Task: estimate the HSE03 result for SbTaO4 (space group Cmmm, orthorhombic).
Answer: computed band gap 1.56 eV
When SbTaO4 (phase not stated) is measured, the band gap is 3.7 eV (powder).

Task: estimate the HSE06@PBE result for BiLiO3 (space group R-3, rhombohedral) (keeping the LiNbO3 lattice).
Answer: computed band gap 2.99 eV
In the lab, unstrained BiLiO3 (Pccn) shows a band gap of 1.63 eV.

Q: What does DFT-HSE06 give for SnPbSSe (space group P-6m2, hexagonal)?
A: The computed band gap is 0.59 eV.

Q: What does rev-vdW-DF2 give for rock-salt NaCl (space group Fm-3m, cubic)?
A: The computed band gap is 5.01 eV.
As measured, it has a band gap of 8.8 eV (single crystal, approximate, from Wannier-Mott exciton series limit).

Task: estimate the SCAN result for BaCO3 (space group P63/mmc, hexagonal).
Answer: computed band gap 4.32 eV

Task: estimate the DFT-PBE result for In4N3Cl3 (space group Cm, monoclinic) (+0.5% equibiaxial strain in (001)) (remark: doubtful: the gap is so narrow that the bands may be crossed or inverted).
Answer: computed band gap 0.07 eV

Task: estimate the PBEsol+D3(BJ) result for In2GaAlO6 (space group P-6m2) (-0.8% uniaxial strain along [0001]).
Answer: computed band gap 1.49 eV

Task: estimate the DFT-r2SCAN result for Co2Ni3Si10 (space group R-3m) (+1.5% uniaxial strain along [0001]).
Answer: computed band gap 0.00 eV

Q: What does DFT-HSE06 give for ordered Cd0.5Hg0.5Se (space group R3m, rhombohedral)?
A: The computed band gap is 0.58 eV.

Task: estimate the HSE06@PBE result for CdHfAs2O8 (space group I-4m2) (-2.4% biaxial strain in the (001) plane).
Answer: computed band gap 4.47 eV

Task: estimate the GW (G0W0 from LDA) result for berndtite (SnS2) (space group P-3m1, trigonal).
Answer: computed band gap 2.11 eV
In experiments on it, the band gap is 2.28 eV (single crystal, p-type, halogen-free vapor transport, 5% excess sulfur).

Task: estimate the DFT-PBE result for ordered GeTe0.5Se0.5 (space group P4/mmm, tetragonal).
Answer: computed band gap 0.00 eV

Task: estimate the r2SCAN+rVV10 result for VSnS2Se2 (space group P-6m2, hexagonal).
Answer: computed band gap 0.00 eV

Task: estimate the HSE06@PBE result for Zr2HfBa3O9 (space group Cmmm, orthorhombic) (-3% equibiaxial strain in (001)).
Answer: computed band gap 5.10 eV

Q: What does PBE0@PBE give for zinc-blende SnC (space group F-43m)?
A: The computed band gap is 1.84 eV.

Q: What does GLLB-SC give for Mg2CaSb2 (space group P-3m1, trigonal)?
A: The computed band gap is 1.86 eV.